Compound & Space group & Case & Functional & Remark & Result \\
\hline
h-BN & P63/mmc & Pt on B's site & r2SCAN+rVV10 & the spin is unsure & unpaired electron number in the q = +1 state 0.0; unpaired electron number in the q = 0 state 1; unpaired electron number in the q = -1 state 2; unpaired electron number in the q = -2 state 1; unpaired electron number in the q = -3 state 0.0; local magnetic moment on the Pt atom in charge state 0, within its PAW sphere 0.42 Bohr magnetons \\
zinc-blende GeSi & - & Mg$_{\mathrm{Ge}}$ & r2SCAN & the spin is unsure & unpaired electron number in the q = 0 state 2; unpaired electron number in the q = -1 state 1; unpaired electron number in the q = -2 state 0.0; local magnetic moment on the Mg atom in charge state 0, within its PAW sphere 0.06 Bohr magnetons; local magnetic moment on the Mg atom in charge state -1, within its PAW sphere 0.03 Bohr magnetons \\
2H-WSe2 & P63/mmc & I on Se's site & r2SCAN+rVV10 & - & unpaired electron number in the q = +1 state 0.0; unpaired electron number in the q = 0 state 1; local magnetic moment on the I atom in charge state 0, within its PAW sphere 0.05 Bohr magnetons \\
zinc-blende GaP & - & Si$_{\mathrm{i}}$ & r2SCAN & the spin is unsure; a lower state may be missing; the guest may have taken a host atom's site & unpaired electron number in the q = 0 state 0.0; unpaired electron number in the q = -1 state 1; unpaired electron number in the q = -2 state 0.0; local magnetic moment on the Si atom in charge state -1, within its PAW sphere 0.02 Bohr magnetons \\
beta-N$_{4}$Si$_{3}$ & P6$_{3}$/m, no. 176 & B$_{\mathrm{Si}}$ & r2SCAN & - & unpaired electron number in the q = 0 state 1; unpaired electron number in the q = -1 state 0.0; local magnetic moment on the B atom in charge state 0, within its PAW sphere -0.02 Bohr magnetons \\
monoclinic HfO2 & P21/c & Si on Hf's site & r2SCAN & - & unpaired electron number in the q = -2 state 0.0; local magnetic moment on the Si atom in charge state +3, within its PAW sphere -0.01 Bohr magnetons; local magnetic moment on the Si atom in charge state -1, within its PAW sphere 0.35 Bohr magnetons \\
sphalerite TeZn & - & Al$_{\mathrm{i}}$ & r2SCAN+rVV10 & the spin is unsure; a lower state may be missing; the guest may have taken a host atom's site & unpaired electron number in the q = +2 state 1; unpaired electron number in the q = +1 state 0.0 \\
4H-CSi & - & Mg$_{\mathrm{Si}}$, Wyckoff 2a site, 4-fold coordinated by C, mean neighbour distance 1.88 Å & r2SCAN & a lower state may be missing & unpaired electron number in the q = -1 state 1; unpaired electron number in the q = -2 state 0.0 \\
rutile O$_{2}$Sn & P4$_{2}$/mnm, no. 136 & As$_{\mathrm{O}}$ & r2SCAN & a lower state may be missing & unpaired electron number in the q = +1 state 0.0; unpaired electron number in the q = 0 state 1; local magnetic moment on the As atom in charge state 0, within its PAW sphere 0.38 Bohr magnetons \\
monoclinic Al$_{3}$N$_{4}$Y & Cm, no. 8 & Sb$_{\mathrm{Al}}$, chemically ordered alloy, 2a site, 4 N neighbors, mean bond length 1.96 Å & r2SCAN & - & unpaired electron number in the q = +2 state 0.0; unpaired electron number in the q = +1 state 1; unpaired electron number in the q = 0 state 0.0; unpaired electron number in the q = -2 state 0.0; local magnetic moment on the Sb atom in charge state +1, within its PAW sphere 0.13 Bohr magnetons \\
ZrO2 & P42/nmc & Rh on Zr's site & r2SCAN & the spin is unsure & unpaired electron number in the q = -3 state 0.0; unpaired electron number in the q = -5 state 0.0; local magnetic moment on the Rh atom in charge state +4, within its PAW sphere 1.52 Bohr magnetons; local magnetic moment on the Rh atom in charge state +3, within its PAW sphere 1.20 Bohr magnetons; local magnetic moment on the Rh atom in charge state +2, within its PAW sphere 0.72 Bohr magnetons; local magnetic moment on the Rh atom in charge state +1, within its PAW sphere 1.21 Bohr magnetons \\
cubic CdS & F$\bar{4}$3m, no. 216 & Cr$_{\mathrm{i}}$ & r2SCAN & a lower state may be missing & unpaired electron number in the q = +3 state 3; unpaired electron number in the q = +2 state 4; unpaired electron number in the q = +1 state 5; local magnetic moment on the Cr atom in charge state +3, within its PAW sphere 2.72 Bohr magnetons; local magnetic moment on the Cr atom in charge state +2, within its PAW sphere 3.31 Bohr magnetons; local magnetic moment on the Cr atom in charge state +1, within its PAW sphere 3.74 Bohr magnetons \\
tetragonal BaO$_{3}$Ti & P4mm, no. 99 & Co$_{\mathrm{Ba}}$ & r2SCAN & the perfect host is probably unstable at 0 K & unpaired electron number in the q = +2 state 3; unpaired electron number in the q = +1 state 2; unpaired electron number in the q = 0 state 3; local magnetic moment on the Co atom in charge state +2, within its PAW sphere 2.18 Bohr magnetons; local magnetic moment on the Co atom in charge state +1, within its PAW sphere 1.77 Bohr magnetons; local magnetic moment on the Co atom in charge state 0, within its PAW sphere 2.61 Bohr magnetons \\
orthorhombic HfO$_{4}$Zr & Cmmm, no. 65 & Zn$_{\mathrm{Zr}}$ & r2SCAN & - & unpaired electron number in the q = +3 state 1; unpaired electron number in the q = +2 state 0.0; unpaired electron number in the q = -1 state 1; unpaired electron number in the q = -2 state 0.0; local magnetic moment on the Zn atom in charge state +3, within its PAW sphere 0.01 Bohr magnetons \\
Al$_{5}$O$_{12}$Y$_{3}$ garnet & - & C$_{\mathrm{i}}$ & r2SCAN & the spin is unsure; a lower state may be missing & unpaired electron number in the q = +4 state 0.0; unpaired electron number in the q = +2 state 0.0; unpaired electron number in the q = +1 state 1; unpaired electron number in the q = -1 state 1; unpaired electron number in the q = -2 state 0.0; local magnetic moment on the C atom in charge state +1, within its PAW sphere 0.39 Bohr magnetons \\
rutile F$_{2}$Mg & P4$_{2}$/mnm, no. 136 & B$_{\mathrm{i}}$ & r2SCAN & the spin is unsure; a lower state may be missing & unpaired electron number in the q = +3 state 0.0; unpaired electron number in the q = +2 state 1; unpaired electron number in the q = +1 state 0.0; unpaired electron number in the q = 0 state 1; unpaired electron number in the q = -1 state 2; local magnetic moment on the B atom in charge state +2, within its PAW sphere 0.40 Bohr magnetons \\
ferroelectric LiNbO3 & R3c & La on Li's site & r2SCAN & - & unpaired electron number in the q = +3 state 1; unpaired electron number in the q = +2 state 0.0; unpaired electron number in the q = +1 state 1; local magnetic moment on the La atom in charge state +3, within its PAW sphere 0.02 Bohr magnetons \\
c-AsB & - & Ta$_{\mathrm{i}}$ & r2SCAN & the spin is unsure; a lower state may be missing & unpaired electron number in the q = +2 state 1; unpaired electron number in the q = +1 state 0.0; unpaired electron number in the q = 0 state 1; unpaired electron number in the q = -1 state 0.0; local magnetic moment on the Ta atom in charge state +2, within its PAW sphere 0.27 Bohr magnetons; local magnetic moment on the Ta atom in charge state 0, within its PAW sphere 0.23 Bohr magnetons \\
2H-S$_{2}$W & P6$_{3}$/mmc, no. 194 & Ba$_{\mathrm{W}}$ & r2SCAN+rVV10 & the spin is unsure & unpaired electron number in the q = +1 state 1; unpaired electron number in the q = -1 state 1; local magnetic moment on the Ba atom in charge state +1, within its PAW sphere 0.01 Bohr magnetons; local magnetic moment on the Ba atom in charge state -1, within its PAW sphere 0.02 Bohr magnetons \\
cubic GaSb & - & N$_{\mathrm{Sb}}$ & r2SCAN+rVV10 & a lower state may be missing & unpaired electron number in the q = 0 state 0.0 \\
CuAu-ordered AlAs$_{2}$Ga & - & Pb$_{\mathrm{Ga}}$, alloy with ordered site occupancies & r2SCAN & - & unpaired electron number in the q = +1 state 0.0; unpaired electron number in the q = 0 state 1; unpaired electron number in the q = -1 state 0.0; local magnetic moment on the Pb atom in charge state 0, within its PAW sphere 0.09 Bohr magnetons \\
ζ-Nb$_{2}$O$_{5}$ & - & Y$_{\mathrm{Nb}}$ & r2SCAN & - & unpaired electron number in the q = -1 state 1; unpaired electron number in the q = -2 state 0.0 \\
monoclinic As$_{2}$Se$_{3}$ & - & Ge$_{\mathrm{Se}}$, Wyckoff position 4e, coordinated by 2 As at 2.43 Å on average & r2SCAN+rVV10 & - & unpaired electron number in the q = +2 state 0.0; unpaired electron number in the q = 0 state 0.0; unpaired electron number in the q = -1 state 1; unpaired electron number in the q = -2 state 0.0; local magnetic moment on the Ge atom in charge state -1, within its PAW sphere 0.01 Bohr magnetons \\
B-O$_{5}$Ta$_{2}$ & - & Mg$_{\mathrm{Ta}}$ & r2SCAN & - & unpaired electron number in the q = +1 state 0.0; unpaired electron number in the q = 0 state 1; unpaired electron number in the q = -1 state 0.0; unpaired electron number in the q = -2 state 1; unpaired electron number in the q = -3 state 0.0 \\
cubic O$_{3}$Y$_{2}$ & - & Cl$_{\mathrm{i}}$ & r2SCAN & a lower state may be missing & unpaired electron number in the q = 0 state 1 \\
cubic O$_{3}$Sc$_{2}$ & Ia$\bar{3}$, no. 206 & B$_{\mathrm{O}}$ & r2SCAN & - & unpaired electron number in the q = +5 state 0.0; unpaired electron number in the q = +3 state 0.0; unpaired electron number in the q = +2 state 1; unpaired electron number in the q = +1 state 0.0; unpaired electron number in the q = 0 state 1; unpaired electron number in the q = -1 state 0.0 \\
monoclinic Al$_{7}$GaN$_{8}$ & Cm, no. 8 & C$_{\mathrm{Ga}}$, alloy with ordered site occupancies & r2SCAN & - & unpaired electron number in the q = +1 state 0.0; unpaired electron number in the q = 0 state 1; unpaired electron number in the q = -1 state 0.0; local magnetic moment on the C atom in charge state 0, within its PAW sphere 0.44 Bohr magnetons \\
GeSi3 & P-4m2 & Bi on Ge's site, an ordered alloy & r2SCAN & - & unpaired electron number in the q = +1 state 0.0; unpaired electron number in the q = 0 state 1; local magnetic moment on the Bi atom in charge state 0, within its PAW sphere 0.00 Bohr magnetons \\
c-In$_{2}$O$_{3}$ & - & Ce$_{\mathrm{In}}$, 24d Wyckoff site with 6 oxygen neighbors, average site–O distance 2.19 Å & r2SCAN & - & unpaired electron number in the q = +1 state 0.0; unpaired electron number in the q = 0 state 1 \\
α-quartz O$_{2}$Si & P3$_{2}$21, no. 154 & Ga$_{\mathrm{Si}}$ & r2SCAN & - & unpaired electron number in the q = 0 state 1; unpaired electron number in the q = -1 state 0.0 \\
MgO & Fm-3m & Nb on Mg's site & r2SCAN & the spin is unsure & unpaired electron number in the q = +3 state 0.0; unpaired electron number in the q = +2 state 1; unpaired electron number in the q = +1 state 2; unpaired electron number in the q = 0 state 3; local magnetic moment on the Nb atom in charge state +2, within its PAW sphere 0.76 Bohr magnetons; local magnetic moment on the Nb atom in charge state +1, within its PAW sphere 1.48 Bohr magnetons \\
trigonal FOY & - & Ti$_{\mathrm{i}}$ & r2SCAN & the spin is unsure; a lower state may be missing & unpaired electron number in the q = +4 state 0.0; unpaired electron number in the q = +3 state 1; unpaired electron number in the q = +2 state 2; unpaired electron number in the q = +1 state 1; unpaired electron number in the q = 0 state 0.0; local magnetic moment on the Ti atom in charge state +3, within its PAW sphere 0.86 Bohr magnetons \\